Simulation summary

[B3LYP-D4/C-PCM] the first intermediate in the aqueous cleavage of the B-N bond of B(OH)2-NHBH2 (a cluster model of boron nitride) by HF, 3 further explicit waters, etchant at 1 mol/L, associative path; at this point: adduct: r(B–N_leaving) = 1.519 Å, d(B–F) of the new bond = 1.474 Å, entering group–reaction centre–leaving group bond angle = 109 deg
[B3LYP-D4/C-PCM] second intermediate in the aqueous cleavage of the B-N bond of B(OH)2-NHSiH3 (a cluster model of SiBN) by water, 3 further explicit waters, in pure water, associative path; at this point: adduct: r(B–N_leaving) = 1.646 Å
[ωB97X-D3(BJ)] intermediate of the gas-phase ligand exchange Ti(N(CH3)2)3Cp + BH3 → TiH(N(CH3)2)2Cp + BH2N(CH3)2, singlet, with both the old and the new bonds: B-N bond distance (bond that forms during the reaction) = 1.55 Å, Mayer bond index of the B-N bond that the reaction creates = 0.72
[ωB97X-V] product complex of the gas-phase ligand exchange Mo(N(CH3)2)4 + BH3 → MoH(N(CH3)2)3 + BH2N(CH3)2, singlet: B-N bond distance (bond that forms during the reaction) = 1.59 Å, Mayer bond index of the B-N bond that the reaction creates = 0.73